Calculated properties

rev-vdW-DF2 predicts that the band of the symmetric Ge-H stretch of GeH3 bonded to Si (one mode per cell) at the reacting site after the step GeH4(g) → GeH3* + H* (at two neighbouring top atoms (bare Si and bare Si)) on otherwise H-saturated Si(111) surface (1.2 nm² cell) (remark: the product may have lower forms) has a harmonic wavenumber of 2041 cm-1.
r2SCAN+rVV10 predicts that the band of the bend of OH bonded to Si (the 3rd highest in wavenumber of 3 such; 2 modes per cell) at the reacting site after the step Hf-O-H* + ZrCl4 → Hf-O-ZrCl3* + HCl (earlier: HfCl4 binds at O-H and loses Cl as HCl, then H2O replaces the grafted group's Cl with OH, releasing HCl (three times)) on SiO2(101) (α-cristobalite, 4.9 single silanols/nm²) (1.6 nm² cell) (remark: such values missed their lab check in r2SCAN+rVV10; the product may have lower forms; less sure, as it couples to atoms that were held) has a harmonic band position averaged over modes with intensities as weights of 866 cm-1 and an ω_harm (D in place of H) of 686 cm-1.